First-principles data

* PtSeS in P-3m1, on the lattice of HfSeS: r²SCAN calculated VBM–CBM gap 0.9 eV
* cubic SrHfO3 in Pm-3m, cubic: PBEsol calculated VBM–CBM gap 3.7 eV [observed: band gap = 6.1 eV (cubic perovskite)]
* Bi2O3 in R-3c: PBEsol calculated VBM–CBM gap 2.1 eV [observed: Bi2O3 (cubic): band gap = 2.9 eV (300 K, approximate)]
* CuPt-ordered In2PAs, +1% [0001] uniaxial strain: HSE03 calculated VBM–CBM gap 0.6 eV
* KNbO3 (potassium niobium oxide) in Pm-3m, cubic, biaxially strained by +3% in the (001) plane, cell otherwise fixed: HSE06 calculated VBM–CBM gap 2.5 eV
* pyrochlore Cd2Ta2O7: PBE calculated VBM–CBM gap 2.1 eV [observed: band gap = 3.35 eV]
* PbSrSn2O6 (lead strontium tin oxide) in I-42m, tetragonal: PBE0 calculated VBM–CBM gap 3.3 eV
* LuScGa6N8 in C2/m: HSEsol calculated VBM–CBM gap 1.0 eV
* CoNi7Si3Ge in Pm, monoclinic, -1.2% [001] uniaxial strain: PBEsol calculated VBM–CBM gap 0.0 eV
* 4H-SiC in P63mc, +1% biaxial strain in the (11-20) plane: PBE0@PBE calculated VBM–CBM gap 3.7 eV [observed: unstrained SiC (4H, P63mc): band gap = 3.26 eV (300 K)]
* MoSi2 (molybdenum silicide) in P6222, hexagonal, cell parameters taken from CrSi2: PBE calculated VBM–CBM gap 0.0 eV
* In5Al2GaS8 (indium aluminum gallium sulfide) in C2, monoclinic: PBE0 (remark: doubtful: the run may have ended in a false, metastable or unconverged electronic or spin state) calculated VBM–CBM gap 0.0 eV